First-principles data

Compound	Symmetry	System	Theory	Remark	Highest optical phonon frequency at Γ [cm-1]
MgPbSe2	P-3m1, no. 164	-	GGA-PBEsol	without LO-TO splitting	246
HfAu2	I4/mmm	on the lattice of TiAu2	r²SCAN	without LO-TO splitting	173
PtCuAg2	P4mm, no. 99	-	EAM (force field)	doubtful: it relaxed to a cell whose proportions differ from the given one's by over 8%; without LO-TO splitting	209
Ge3C	P-3m1, no. 164	-	PET-OMAD-S (machine-learned potential)	without LO-TO splitting	626
CsGeSe3	P-1, no. 2	-	PET-MAD-S 1.6+D3(BJ) (machine-learned potential)	without LO-TO splitting	308
hafnium germanate (HfGeO4)	P21212, no. 18	-	r²SCAN	without LO-TO splitting	783
MgLu3C	Pm-3m, no. 221	-	GGA-PBEsol	without LO-TO splitting	296
In2BC2	I4/mmm, no. 139	-	GGA-PBEsol	without LO-TO splitting	1475